DFT results

At the DFT (LDA) level, Ti4Mo2CN (space group P-3m1) (remark: doubtful: it includes the strain energy of another functional's geometry) shows a heat of formation of -0.74 eV per atom.